DFT results

[HSE06] Ta6SnAu intermetallic (space group Pm-3): DOS near EF (about ±0.4 eV) = 1.010 states/eV per atom, Ta3Sn–Ta3Au mixing energy (Pm-3n endmembers as reference) = 43.91 meV/atom
[r2SCAN+SOC] Au2Cu2Sn intermetallic (space group P4/mbm), Pb_Sn defect, 1/6 substitution: DOS near EF (about ±0.4 eV) = 0.258 states/eV per atom
[r2SCAN-L] Mg2Pd5P2 (magnesium palladium phosphide) (space group P4/mmm): DOS near EF (about ±0.4 eV) = 0.245 states/eV per atom
[PBEsol] Zr6CoSi2 (zirconium cobalt silicide) (space group P31m): DOS near EF (about ±0.4 eV) = 0.994 states/eV per atom